Calculations on the gas-phase reaction Rh(EtCp)(CO)2 + NH3 → Rh(NH2)(CO)2 + EtCpH with transition-state theory on CCSD(T)//PBE0-D3(BJ) (remark: not checked against measurements; the saddle lies below the separated products; the barrier from the reactants' complex may be much higher) yield a log10 k_eff (s⁻¹) per molecule at 100 Pa co-reactant pressure and 200 °C of -12.5, a log10 k_eff (s⁻¹) per molecule at 100 Pa co-reactant pressure and 300 °C of -9.9 and a log10 k_eff (s⁻¹) per molecule at 100 Pa co-reactant pressure and 400 °C of -8.1. Calculations on the gas-phase reaction Ir(allyl)(CO)2 + NH3 → Ir(NH2)(CO)2 + propene with transition-state theory on ωB97M-V//PBE0-D3(BJ) (remark: not checked against measurements; the saddle lies below the separated products; the barrier from the reactants' complex may be much higher) yield a log10 k_eff (s⁻¹) per molecule at 100 Pa co-reactant pressure and 200 °C of -5.5, a log10 k_eff (s⁻¹) per molecule at 100 Pa co-reactant pressure and 300 °C of -4.1 and a log10 k_eff (s⁻¹) per molecule at 100 Pa co-reactant pressure and 400 °C of -3.1. Calculations on the gas-phase reaction Al(OiPr)3 + H2O → Al(OH)(OiPr)2 + iPrOH with transition-state theory on CCSD(T)//PBE0-D3(BJ) (remark: not checked against measurements; the saddle lies below the separated products; the reactants first form a complex; the barrier from the reactants' complex may be much higher) yield a log10 k_eff (s⁻¹) per molecule at 100 Pa co-reactant pressure and 400 °C of 6.8. Calculations on the gas-phase reaction As(NMe2)3 + H2O → As(NMe2)2(OH) + HNMe2 with transition-state theory on ωB97M(2)//PBE0-D3(BJ) (remark: not checked against measurements; the barrier from the reactants' complex may be much higher) yield a log10 k_eff (s⁻¹) per molecule at 100 Pa co-reactant pressure and 200 °C of -6.2, a log10 k_eff (s⁻¹) per molecule at 100 Pa co-reactant pressure and 300 °C of -4.8 and a log10 k_eff (s⁻¹) per molecule at 100 Pa co-reactant pressure and 400 °C of -3.7. With transition-state theory on ωB97M-V//PBE0-D3(BJ), we obtain for the gas-phase reaction GaEt3 + HF → GaEt2F + C2H6 (remark: not checked against measurements; the barrier from the reactants' complex may be much higher) a log10 k_eff (s⁻¹) per molecule at 100 Pa co-reactant pressure and 200 °C of 1.5, a log10 k_eff (s⁻¹) per molecule at 100 Pa co-reactant pressure and 300 °C of 1.8 and a log10 k_eff (s⁻¹) per molecule at 100 Pa co-reactant pressure and 400 °C of 2.0. With transition-state theory on r²SCAN-D4//PBE0-D3(BJ), we obtain for the gas-phase reaction SiH2I2 + NH3 → SiHI2(NH2) + H2 (remark: not checked against measurements; the barrier from the reactants' complex may be much higher) a log10 k_eff (s⁻¹) per molecule at 100 Pa co-reactant pressure and 200 °C of -11.5, a log10 k_eff (s⁻¹) per molecule at 100 Pa co-reactant pressure and 300 °C of -9.0 and a log10 k_eff (s⁻¹) per molecule at 100 Pa co-reactant pressure and 400 °C of -7.2. Calculations on the gas-phase reaction MoCp(allyl)(CO)2 + NH3 → MoCp(NH2)(CO)2 + propene with transition-state theory on ωB97M(2)//PBE0-D3(BJ) (remark: not checked against measurements; the barrier from the reactants' complex may be much higher) yield a log10 k_eff (s⁻¹) per molecule at 100 Pa co-reactant pressure and 200 °C of -12.1, a log10 k_eff (s⁻¹) per molecule at 100 Pa co-reactant pressure and 300 °C of -9.5 and a log10 k_eff (s⁻¹) per molecule at 100 Pa co-reactant pressure and 400 °C of -7.7. With transition-state theory on PBE0-D3(BJ), we obtain for the gas-phase reaction Sn(dmamp)2 + H2O → Sn(OH)(dmamp) + Hdmamp (dmamp: 1-dimethylamino-2-methyl-2-propoxo) (remark: not checked against measurements; the saddle lies below the separated products; the barrier from the reactants' complex may be much higher) a log10 k_eff (s⁻¹) per molecule at 100 Pa co-reactant pressure and 200 °C of -1.9, a log10 k_eff (s⁻¹) per molecule at 100 Pa co-reactant pressure and 300 °C of -1.2 and a log10 k_eff (s⁻¹) per molecule at 100 Pa co-reactant pressure and 400 °C of -0.7.